Simulation summary

We ran r2SCAN+rVV10 on a zero-bias junction of FE Hf$_{0.5}$Zr$_{0.5}$O$_2$(001) (Pca2_1) with B-terminated TiB$_2$(0001) on both sides (8 cation layers thick, ordered alloy, AlB$_2$-type TiB$_2$ strained to match the film, abrupt interfaces, single domain, polarization relative to cubic fluorite) (remark: this method missed its lab check; includes any change in the interface's bonding) and found that its n-type SBH difference between polarization states (away from minus toward the electrode) is -1.01 eV and its λ$_{eff}$ of the electrode/film interface is -0.066 Å.